We ran rVV10 on indium telluride (In3Te4) (R-3m) (biaxially strained by +1% in the (0001) plane) and found that its average volume per atom is 32.6 Å3/atom.
When hafnium niobium carbide (HfNb2C2) (Immm) is calculated with HSE, the average volume per atom is 13.8 Å3/atom.